Zn_Al (10-fold site) in Al3 Fe1 Si2 (space group No. 60) (1 in every 12 substituted) was studied in SevenNet-l3i5 (machine-learned potential), where its substitutional energy equals 0.42 eV.
The (11-20) facet of Ag3 Co3 Cu1 (space group No. 160) (6.7 Å thick) was studied in EAM (force field), where its surface energy σ equals 1.36 J/m².
Within r2SCAN+SOC, V_Ga (q = 0) in Cu1 Ga2 La1 Zn1 (space group No. 119) (25-atom supercell, elemental reference states) (remark: doubtful: it includes the strain energy of another functional's geometry) is found to have a formation energy E_f of 2.12 eV.
Al1 Mo2 V3 (space group No. 123) was studied in HSE06, where its theoretical band-gap energy equals 0.00 eV.
The (110) facet of Au1 Hf2 Ta1 (space group No. 123) (4.7 Å thick) was studied in HSE06, where its near-Fermi-level density of states (DOS, window half-width ≈ 0.2 eV) equals 0.945 states/eV per atom.
Within LDA, Au1 N2 Se1 (space group No. 2) (remark: doubtful: it includes the strain energy of another functional's geometry) is found to have a formation energy of 0.01 eV atom⁻¹.
The (110) surface of vacancy-ordered double perovskite Rb2PdBr6 (space group Fm-3m) (10.9 Å film) was studied in HSE06, where its theoretical lowest direct bandgap equals 1.709 eV.
Within N12, the (10-10) surface of TaIrCo (space group P63/mmc) (14.6 Å film) is found to have an electron work function of 3.54 eV.
Within GGA-PBEsol, Al1 Cu1 F6 (space group No. 148) is found to have a bulk elastic modulus of 51 GPa.
Within r2SCAN+rVV10, the (001) surface of YHfSb (space group P4/nmm) (8.1 Å film) (remark: doubtful) is found to have a near-Fermi-level density of states (DOS, window half-width ≈ 0.2 eV) of 0.673 states/eV per atom.
Within LDA, Cd2Zn2S3Se (space group Fmm2) is found to have a theoretical largest E_g near the Fermi energy of 0.939 eV and a theoretical electronic gap between occupied and empty levels of 0.939 eV.
Within rMS-RPBEl, Ce1 Ga6 Ir2 La1 (space group No. 38) is found to have a theoretical band-gap energy of 0.00 eV.
Within BEEF-vdW, V_Rh (q = 0) in O5 P1 Rh1 (space group No. 15) (calculated in a cell of 28 atoms) is found to have a near-Fermi-level density of states (DOS, window half-width ≈ 0.4 eV) of 0.449 states/eV per atom, a spin polarisation in the vicinity of the Fermi level of -43.52 %, a net spin magnetisation per cell of 2.962 μ_B and a largest single-site spin moment (m_max) of 0.690 μ_B.
Within TM, Cd_Sn (site 1 of 3) in Ca1 Nb6 Sn6 (space group No. 191) (1 in every 12 substituted) (remark: doubtful: it includes the strain energy of another functional's geometry) is found to have a substitutional energy of 1.84 eV.
The (11-20) surface of NiAgCu2 (space group R3m) (7.9 Å film) was studied in HISS (remark: doubtful: it includes the strain energy of another functional's geometry), where its surface energy σ equals 0.81 J/m².
Within r²SCAN, C1 Ga1 Ti1 Zr2 (space group No. 63) is found to have a formation energy of -0.76 eV atom⁻¹.